Calculated properties

Formula; System; Method; Remark; Result
a free-standing (001) film of 3 cation layers cut from monoclinic (P21/c) HfO2; bare; LDA on r2SCAN+rVV10 geometries; "not checked against measurements; it may have no barrier to the lower form; only metastable"; "surface energy (mean of both faces) 2.16 J m-2; relative energy ΔE referenced to monoclinic P21/c bulk 1184.9 meV per cation; magnitude of the vacuum potential step across the slab 0.25 eV"
freestanding ZrO2 thin film with (111) surfaces and 8 cation layers derived from the cubic P-43m structure; bare surfaces, constrained to its original symmetry; one-shot HSE06 on r2SCAN+rVV10 orbitals and geometries; "not checked against measurements; keeps its phase only while its symmetry is held"; "surface energy (mean of both faces) 1.08 J m-2; relative energy ΔE referenced to monoclinic P21/c bulk 316.4 meV per cation"